First-principles data

DFT (PBEsol) gives Ti2NbCN2 (space group Amm2, no. 38) (-0.5% biaxial strain in the (100) plane) a calculated band gap of 0.0 eV.
DFT (PBEsol) gives Lu4ScGaAl2O12 (space group R3, no. 146) (+2.4% uniaxial strain along [1-100]) a calculated band gap of 3.5 eV.
DFT (PBEsol) gives Fe3Co (space group Cmmm, no. 65) a calculated band gap of 0.0 eV.
GW (G0W0@PBEsol) gives SnC (space group P63mc, no. 186) a calculated band gap of 1.4 eV.
DFT (PBEsol) predicts that MnRuP2 (space group P-6m2, no. 187) (at 3 GPa) has a calculated band gap of 0.0 eV.
RPBE predicts that zinc-blende InP (space group F-43m) (-1% biaxial strain in the (001) plane) has a calculated band gap of 0.8 eV. When unstrained InP (F-43m) is measured, the band gap is 1.35 eV (300 K).
DFT (PBE) gives Na2FeO4 (space group Cmcm, no. 63) (-1.6% biaxial strain in the (001) plane) a calculated band gap of 0.6 eV.
optB88-vdW predicts that ordered PbGeSeTe0.5S0.5 (space group Pm, no. 6) has a calculated band gap of 0.5 eV.
HSE06@PBE gives YAlO3 (space group R-3c, no. 167) (+1% biaxial strain in the (0001) plane) a calculated band gap of 6.9 eV.
GW (G0W0@PBEsol) gives HfTi3O8 (space group P-4m2) a calculated band gap of 3.7 eV.
DFT (r2SCAN) predicts that CoNiB (space group Ima2, no. 46) has a calculated band gap of 0.0 eV.
RPBE gives Ge (space group C2/m, no. 12) a calculated band gap of 0.0 eV.
PBE0 predicts that HgZnTe2 (space group P3m1) (on the lattice of CdZnTe2) has a calculated band gap of 1.3 eV.
GW (G0W0@PBE) gives wurtzite MgO (at 6 GPa) a calculated band gap of 6.0 eV. Experimentally, MgO (NaCl type, Fm-3m) at ambient pressure has a band gap of 8.0 eV.
DFT-LDA predicts that Nb4VN5 (space group I4/m) has a calculated band gap of 0.0 eV.
PW91 gives BaCaTi2O6 (space group Pm) a calculated band gap of 2.2 eV.